Calculated properties

[r2SCAN] Au substituting for Si at the Σ7 (321)[-111] symmetric tilt grain boundary in diamond-cubic Si, substituting for Si 1.3 Å from the boundary plane, charge 0, one solute atom per 1.66 nm² (remark: not checked against measurements): solute segregation energy, referenced to a substitutional site in bulk Si (negative values favour segregation) = -0.94 eV